Calculated properties

HoNaF₄ (C2/m) was studied in r2SCAN0 (remark: 4f levels left out), where its calculated electronic band gap equals 10.46 eV.
AgCuB2S4 (I-4) was studied in HSE06, where its calculated electronic band gap equals 2.90 eV.
Within rev-vdW-DF2, HgSbP (P3m1) is found to have a calculated electronic band gap of 0.00 eV.
Within HSE06, GaLiSi₂As₄ (I4̄2m) is found to have a calculated electronic band gap of 1.05 eV.
SnTl₂Br₆ (Fm3̄m) was studied in HSE06, where its calculated electronic band gap equals 2.17 eV.
Within HSE06, Sn₂Ru₄TaY (P4/mmm) is found to have a calculated electronic band gap of 0.39 eV.
Within DD-r2SCANH with spin-orbit coupling, LiAuGe2Cl6 (P1) is found to have a calculated electronic band gap of 5.58 eV.
Within HSE06, Pb5MnTi4O15 (P4) is found to have a calculated electronic band gap of 1.33 eV.
Within HSE06, Rb4Hf2(O2)F10 (C2/m) is found to have a calculated electronic band gap of 6.22 eV.
Within HSE06, Ce₂BaO₂Te₂ (I4/mmm) is found to have a calculated electronic band gap of 1.83 eV.
Ti₂Al₂BiY₂RbO₁₂ (Cm) was studied in DD-RSH-CAM with spin-orbit coupling, where its calculated electronic band gap equals 5.09 eV.
Within HSE06, LaNbO₆Te (P1̄) is found to have a calculated electronic band gap of 4.93 eV.
Measurements on TiO2 (P42/mnm) find a band gap of 3.0 eV (rutile). Within HSE06, rutile TiO₂ (P4₂/mnm) is found to have a calculated electronic band gap of 3.39 eV.
Ba(N3)F (P4/nmm) was studied in HSE06, where its calculated electronic band gap equals 5.60 eV.
Within HSE06, CaV4O11 (C2/m) is found to have a calculated electronic band gap of 3.59 eV.
VNa₆PS₈ (P4̄) was studied in HSE06, where its calculated electronic band gap equals 2.54 eV.
V₃S₅ (C2/m) was studied in HSE06, where its calculated electronic band gap equals 0.00 eV.
Within GW (G0W0 from r2SCAN), Si₈BC₈P (P3m1) is found to have a calculated electronic band gap of 1.83 eV.
Within r2SCANh, Al₇Mg₄YC₈ (P1) is found to have a calculated electronic band gap of 2.12 eV.
YBe2(BO3)2(OH)·H2O (P1) was studied in r2SCAN+rVV10, where its calculated electronic band gap equals 6.19 eV.
jadeite (NaAlSi2O6) (C2/c) was studied in HSE06, where its calculated electronic band gap equals 7.43 eV.
Within HSE06, Bi₂O₂Se (I4/mmm) is found to have a calculated electronic band gap of 1.10 eV.
Within HSE06, TiSi₃C₄ (P3m1) is found to have a calculated electronic band gap of 1.73 eV.
GaNi₂Ge (Pmm2) (no spin) was studied in r2SCAN, where its calculated electronic band gap equals 0.00 eV.
BiTbO₃ (R3̄) was studied in HSE06 (remark: 4f levels left out), where its calculated electronic band gap equals 4.09 eV.
Within HSE06, Mo₆PbO₁₂ (R3̄) is found to have a calculated electronic band gap of 1.81 eV.
Sn₂In₆Cd₂AsP₉ (P1) was studied in HSE06, where its calculated electronic band gap equals 1.19 eV.
Within HSE06+D3, GeTe₂O₆ (P3̄) is found to have a calculated electronic band gap of 3.87 eV.
NbLa₂BaN₄F (I4/mcm) was studied in HSE06, where its calculated electronic band gap equals 1.94 eV.
Within r2SCAN, RaSiO₃ (P1̄) is found to have a calculated electronic band gap of 4.38 eV.
Within HSE06, BeNaN (R3m) is found to have a calculated electronic band gap of 1.34 eV.
Within HSE06, AlAcN₂ (P2₁/c) is found to have a calculated electronic band gap of 3.58 eV.